Rb3K2CuSb2 (R-3m), Ca substituting for Rb (next to 3 Cu, 4 K, 4 Rb and 3 Sb), 1 in 12
functional: r2SCAN+D3(BJ)
total magnetic moment per cell: 1 μ_B
largest single-site spin moment (m_max): 0.162 μ_B

M-type GdTaO4 (C2/c, #15), vanadium atom occupying a Ta lattice site, 1 in 4
functional: DFT-PBEsol
total magnetic moment per cell: 28 μ_B
largest single-site spin moment (m_max): 6.878 μ_B